First-principles data

At the HSE06 level, C migration by the interstitial mechanism in wurtzite AlN (space group P63mc) (path: the lowest for long-range travel within one plane, charge +2) (remark: a rival form or path lies close; not checked against measurements) shows a migration volume (positive if pressure raises the barrier) of -3.9 Å³, a slope of the migration barrier with tensile biaxial strain in the (001) plane of 130 meV/%, a slope of the migration barrier with tensile strain under uniaxial stress along [100] (minimum over orientations) of -26 meV/% and a slope of the migration barrier with tensile strain under uniaxial stress along [100] (maximum over orientations) of 131 meV/%.

At the ωB97M-V//ωB97X-D3(BJ) level, cleavage of the CF₂CFO–CF₃ bond in gas-phase C₂F₅COF (parent molecule: pentafluoropropionyl fluoride) (remark: not checked against measurements) shows a bond dissociation energy at 0 K of 3.61 eV.

At the r2SCAN-D4//PBE0-D3(BJ) level, the gas-phase reaction Al(CH3CH(CH2)CH3)2Cp → Al(CH3CH(CH2)CH3)(CH3)Cp + CH3CHCH2 (remark: not checked against measurements) shows a reaction enthalpy at 298 K of 80.4 kJ/mol.

According to LDA, HfO₂:Zr in the polar orthorhombic phase at 25% cation substitution, the dopants filling adjacent (100) cation planes in turn (stress-free, Hf24Zr8O64 cell) has a mean static permittivity (at fixed strain) of 21.9, a static permittivity along the long axis a (at fixed strain) of 19.5, a static permittivity along b (at fixed strain) of 24.3 and a static permittivity along the polar axis c (at fixed strain) of 21.9.

At the r2SCAN+rVV10 level, a 4-layer stack of H-MoTe2 in AbA BcB CaC AbA stacking (sites lettered from the bottom, anions in capitals, in an applied vertical field D/ε0, positive upward, atoms held fixed, steps are vacuum above minus below, without the applied field's own drop) (remark: not checked against measurements) shows an electrostatic potential step at 2 V/nm of 4883.0 mV.

At the ωB97M-V//r2SCAN+rVV10 level, the reaction Ga(acac)* + 2 F* → Ga vacancy + GaF2(acac)(g) at a top Ga atom (originally bonded to 6 F) on GaF3(01-12) at its sixfold site (2.01 nm² cell) (remark: not checked against measurements) shows a desorption energy of the etch product of 4.60 eV.

According to PBEsol, polar orthorhombic (Pca21) HfO₂ with Y on 3.12% of the cation sites and Nb on 3.12% of the cation sites (stress-free, one quasi-random Hf30YNbO64 cell, uniform polarization reversal with the polar and spacer layers swapping roles) (remark: not checked against measurements) has an energy of the reversed state relative to the start, with the dopants left in place of 0.3 meV per formula unit and a spontaneous polarization (half the charge switched along c) of 54.2 μC/cm².

According to r2SCAN+rVV10, polar orthorhombic (Pca21) ZrO₂ ((111) film at +3% biaxial strain, uniform polarization reversal with oxygen crossing the cation planes, through Pbcm) (remark: not checked against measurements) has a switching barrier of 162.8 meV per formula unit, a spontaneous polarization (half the charge switched along c) of 74.7 μC/cm² and a spontaneous polarization (normal to the film) of 42.1 μC/cm².